Within DFT (PBEsol), Nb₃V₂W₃ (space group Immm) is found to have a lowest zone-centre optic mode frequency (negative when imaginary) of 94.43 cm^-1.

GeSn₆C (space group Amm2) was studied in PET-MAD-S 1.6 (machine-learned potential), where its lowest zone-centre optic mode frequency (negative when imaginary) equals 36.68 cm^-1.

LiCuSO₄ (space group I-4) was studied in DFT (PBEsol), where its lowest zone-centre optic mode frequency (negative when imaginary) equals 94.56 cm^-1, its mean high-frequency relative permittivity equals 2.875 and its zero-frequency electronic refractive index (directional average) equals 1.696.

Within DFT (PBEsol), Y2Cu2O5 (space group P42/m) is found to have a lowest zone-centre optic mode frequency (negative when imaginary) of 103.3 cm^-1.

Within DFT (r2SCAN), TiSiO4 (space group Cmmm) is found to have a lowest zone-centre optic mode frequency (negative when imaginary) of 123.0 cm^-1, a mean high-frequency relative permittivity of 5.146 and a zero-frequency electronic refractive index (directional average) of 2.268.

Within DFT (PBEsol), Na₂AgAuTe₂ (space group P-6m2) is found to have a lowest zone-centre optic mode frequency (negative when imaginary) of -25.18 cm^-1.

Within DFT (PBEsol), AgHBr2 (space group I4/mcm) is found to have a lowest zone-centre optic mode frequency (negative when imaginary) of -35.48 cm^-1, a mean high-frequency relative permittivity of 5.665 and a zero-frequency electronic refractive index (directional average) of 2.380.

Within SevenNet-0 (machine-learned potential), BaOsSbO₆ (space group P312) is found to have a lowest zone-centre optic mode frequency (negative when imaginary) of 80.82 cm^-1.

Fe₂Ni₅Zn (space group I4/mmm) was studied in MACE-MPA-0 (machine-learned potential), where its lowest zone-centre optic mode frequency (negative when imaginary) equals 125.1 cm^-1.

Within DFT (PBEsol), ZrTaGa₄ (space group P6/mmm) is found to have a lowest zone-centre optic mode frequency (negative when imaginary) of 74.43 cm^-1.

C₈H₁₀ (space group Pbca) (ε_biax = -3% in the (100) plane) was studied in r2SCAN+D3(BJ), where its lowest zone-centre optic mode frequency (negative when imaginary) equals 18.60 cm^-1.

Within SevenNet-l3i5+D3(BJ) (machine-learned potential), C4H16Cl4FeN2 (space group P21/c) is found to have a lowest zone-centre optic mode frequency (negative when imaginary) of 29.56 cm^-1.

TiW3C2N2 (space group P3m1) was studied in PET-OMat-S (machine-learned potential), where its lowest zone-centre optic mode frequency (negative when imaginary) equals 83.49 cm^-1.

Bi4SnSe4 (space group C2/m) was studied in GFN1-xTB (tight binding), where its lowest zone-centre optic mode frequency (negative when imaginary) equals -123.0 cm^-1.

Within DFT (r2SCAN), USi3 (space group Pm-3m) (+0.5% biaxial strain in the (001) plane) is found to have a lowest zone-centre optic mode frequency (negative when imaginary) of 171.8 cm^-1.

Hg₂Zn₄SeTe₅ (space group P3m1) was studied in PET-OMat-S (machine-learned potential), where its lowest zone-centre optic mode frequency (negative when imaginary) equals 17.58 cm^-1.